{"formula": "Hf₅CN₄", "sg": "R-3m, No. 166", "case": "Fᵢ defect", "xc": "DFT (r2SCAN)", "interstitial fluorine binding energy [eV]": 0.26, "ΔV_rel(F_i) [Å^3]": 11.7, "F-induced change in net cell magnetic moment (one atom added) [Bohr magnetons]": 0.00}
{"formula": "Zr₁₀Si₃Sb₃", "sg": "P-62m, No. 189", "case": "Fᵢ defect", "xc": "DFT (r2SCAN)", "interstitial fluorine binding energy [eV]": 4.07, "ΔV_rel(F_i) [Å^3]": 0.9, "F-induced change in net cell magnetic moment (one atom added) [Bohr magnetons]": 0.00}
{"formula": "Ni₈LaSrB₂", "sg": "P6/mmm, No. 191", "case": "Fᵢ defect", "xc": "DFT (r2SCAN)", "interstitial fluorine binding energy [eV]": 1.67, "ΔV_rel(F_i) [Å^3]": 10.4, "F-induced change in net cell magnetic moment (one atom added) [Bohr magnetons]": 0.00}
{"formula": "Hf₅N₂", "sg": "C2/c, No. 15", "case": "Fᵢ defect", "xc": "DFT (r2SCAN)", "interstitial fluorine binding energy [eV]": 3.46, "ΔV_rel(F_i) [Å^3]": 3.2, "F-induced change in net cell magnetic moment (one atom added) [Bohr magnetons]": 0.00}
{"formula": "Sc₈CN₃", "sg": "R-3m, No. 166", "case": "Fᵢ defect", "xc": "DFT (r2SCAN)", "interstitial fluorine binding energy [eV]": 5.62, "ΔV_rel(F_i) [Å^3]": -1.6, "F-induced change in net cell magnetic moment (one atom added) [Bohr magnetons]": 0.00}
{"formula": "InMg₂SbN₄", "sg": "Pmn2₁, No. 31", "case": "Fᵢ defect", "xc": "DFT (r2SCAN)", "remark": "may include the filling of a band", "interstitial fluorine binding energy [eV]": 0.98}
{"formula": "Pt₄Sr₂Si₂As", "sg": "I-4m2, No. 119", "case": "Fᵢ defect", "xc": "DFT (r2SCAN)", "remark": "with the framework broken", "interstitial fluorine binding energy [eV]": 2.95}
{"formula": "NiCo₁₄", "sg": "P4₂/mnm, No. 136", "case": "Fᵢ defect", "xc": "DFT (r2SCAN)", "remark": "with a doubt in its output", "interstitial fluorine binding energy [eV]": -0.19}
{"formula": "D03 CoFe₃", "sg": "Fm-3m, No. 225", "case": "Fᵢ defect", "xc": "DFT (r2SCAN)", "remark": "with a doubt in its output", "interstitial fluorine binding energy [eV]": -0.78}
{"formula": "Ta₂MgN₄", "sg": "Cmcm, No. 63", "case": "Fᵢ defect", "xc": "DFT (r2SCAN)", "remark": "with one N atom pushed out of its site, may include the filling of a band, with the framework broken", "interstitial fluorine binding energy [eV]": 1.40}
{"formula": "Dy2FeN3", "sg": "Immm", "case": "interstitial F", "xc": "DFT (r2SCAN)", "remark": "4f moments left out", "interstitial fluorine binding energy [eV]": 1.54, "ΔV_rel(F_i) [Å^3]": 6.3, "F-induced change in net cell magnetic moment (one atom added) [Bohr magnetons]": 1}
{"formula": "Zr₃C₂", "sg": "R-3m, No. 166", "case": "Fᵢ defect", "xc": "DFT (r2SCAN)", "interstitial fluorine binding energy [eV]": 4.51, "ΔV_rel(F_i) [Å^3]": 0.6, "F-induced change in net cell magnetic moment (one atom added) [Bohr magnetons]": 0.00}
{"formula": "MAX-phase GaV₂C", "case": "Fᵢ defect", "xc": "DFT (r2SCAN)", "interstitial fluorine binding energy [eV]": 1.48, "ΔV_rel(F_i) [Å^3]": 9.6, "F-induced change in net cell magnetic moment (one atom added) [Bohr magnetons]": 0.00}
{"formula": "ordered TiGe₀.₂₅Si₁.₇₅", "sg": "I2₁2₁2₁, No. 24", "case": "Fᵢ defect", "xc": "DFT (r2SCAN)", "interstitial fluorine binding energy [eV]": 0.61, "ΔV_rel(F_i) [Å^3]": 14.8, "F-induced change in net cell magnetic moment (one atom added) [Bohr magnetons]": 0.00}
{"formula": "Ti₅Si", "sg": "R32, No. 155", "case": "Fᵢ defect", "xc": "DFT (r2SCAN)", "interstitial fluorine binding energy [eV]": 3.47, "ΔV_rel(F_i) [Å^3]": 22.7, "F-induced change in net cell magnetic moment (one atom added) [Bohr magnetons]": 0.02}
{"formula": "Sc₃GeN₂", "sg": "P6₃/mmc, No. 194", "case": "Fᵢ defect", "xc": "revTPSS", "interstitial fluorine binding energy [eV]": 2.48, "ΔV_rel(F_i) [Å^3]": 6.7, "F-induced change in net cell magnetic moment (one atom added) [Bohr magnetons]": 0.00}
{"formula": "Al₅Pd₆", "sg": "Immm, No. 71", "case": "Fᵢ defect", "xc": "DFT (r2SCAN)", "remark": "with the framework broken", "interstitial fluorine binding energy [eV]": 2.47}
{"formula": "ZrSc₃N₃", "sg": "I-43m, No. 217", "case": "Fᵢ defect", "xc": "revTPSS", "interstitial fluorine binding energy [eV]": 4.57, "ΔV_rel(F_i) [Å^3]": 0.9, "F-induced change in net cell magnetic moment (one atom added) [Bohr magnetons]": 0.00}
{"formula": "ordered ScSe₀.₂₅S₀.₇₅", "sg": "Cmmm, No. 65", "case": "Fᵢ defect", "xc": "DFT (r2SCAN)", "interstitial fluorine binding energy [eV]": 2.91, "ΔV_rel(F_i) [Å^3]": 12.6, "F-induced change in net cell magnetic moment (one atom added) [Bohr magnetons]": 0.00}
{"formula": "Pt₃MoSi₄", "sg": "Pnma, No. 62", "case": "Fᵢ defect", "xc": "DFT (PBEsol)", "interstitial fluorine binding energy [eV]": -0.40, "ΔV_rel(F_i) [Å^3]": 13.4, "F-induced change in net cell magnetic moment (one atom added) [Bohr magnetons]": 0.00}
{"formula": "Hf₃ScN₂", "sg": "P-3m1, No. 164", "case": "Fᵢ defect", "xc": "DFT (r2SCAN)", "interstitial fluorine binding energy [eV]": 4.18, "ΔV_rel(F_i) [Å^3]": 0.9, "F-induced change in net cell magnetic moment (one atom added) [Bohr magnetons]": 2.04}
{"formula": "RuMgLa₂O₆", "sg": "R-3, No. 148", "case": "Fᵢ defect", "xc": "DFT (r2SCAN)", "interstitial fluorine binding energy [eV]": 1.65, "ΔV_rel(F_i) [Å^3]": 14.6, "F-induced change in net cell magnetic moment (one atom added) [Bohr magnetons]": 1}
{"formula": "ZrGd₂O₅", "sg": "Cmcm, No. 63", "case": "Fᵢ defect", "xc": "DFT (r2SCAN)", "remark": "with the framework broken", "interstitial fluorine binding energy [eV]": 1.52}
{"formula": "Hf5O2N5", "sg": "C2/m", "case": "interstitial F", "xc": "DFT (r2SCAN)", "interstitial fluorine binding energy [eV]": 1.71, "ΔV_rel(F_i) [Å^3]": 7.2, "F-induced change in net cell magnetic moment (one atom added) [Bohr magnetons]": 0.00}
{"formula": "Ca2V2O7", "sg": "P-1", "case": "interstitial F", "xc": "DFT (r2SCAN)", "interstitial fluorine binding energy [eV]": 0.76, "ΔV_rel(F_i) [Å^3]": -1.2, "F-induced change in net cell magnetic moment (one atom added) [Bohr magnetons]": 1}
{"formula": "PtBaSi₂", "sg": "Pmmn, No. 59", "case": "Fᵢ defect", "xc": "revTPSS", "interstitial fluorine binding energy [eV]": 3.80, "ΔV_rel(F_i) [Å^3]": 8.1, "F-induced change in net cell magnetic moment (one atom added) [Bohr magnetons]": 0.00}
{"formula": "Y₈Si₁₁", "sg": "Imm2, No. 44", "case": "Fᵢ defect", "xc": "DFT (r2SCAN)", "interstitial fluorine binding energy [eV]": 4.38, "ΔV_rel(F_i) [Å^3]": 7.2, "F-induced change in net cell magnetic moment (one atom added) [Bohr magnetons]": 0.00}
{"formula": "ordered ZnTe₀.₅Se₀.₅", "sg": "P-4m2, No. 115", "case": "Fᵢ defect", "xc": "r2SCAN+rVV10", "remark": "may include the filling of a band", "interstitial fluorine binding energy [eV]": 2.07}
{"formula": "Al2GeO5", "sg": "Pnnm", "case": "interstitial F", "xc": "DFT (r2SCAN)", "remark": "with the framework broken", "interstitial fluorine binding energy [eV]": 0.50}
{"formula": "PtTiSi", "sg": "Pnma, No. 62", "case": "Fᵢ defect", "xc": "DFT (r2SCAN)", "interstitial fluorine binding energy [eV]": 1.04, "ΔV_rel(F_i) [Å^3]": 9.0, "F-induced change in net cell magnetic moment (one atom added) [Bohr magnetons]": 0.00}
{"formula": "ordered TiGe₀.₁₂₅Si₀.₈₇₅", "sg": "P-1, No. 2", "case": "Fᵢ defect", "xc": "DFT (r2SCAN)", "interstitial fluorine binding energy [eV]": 0.75, "ΔV_rel(F_i) [Å^3]": 10.7, "F-induced change in net cell magnetic moment (one atom added) [Bohr magnetons]": 0.00}
{"formula": "kotulskite (PdTe)", "case": "Fᵢ defect", "xc": "DFT (r2SCAN)", "interstitial fluorine binding energy [eV]": 1.30, "ΔV_rel(F_i) [Å^3]": 12.6, "F-induced change in net cell magnetic moment (one atom added) [Bohr magnetons]": 0.00}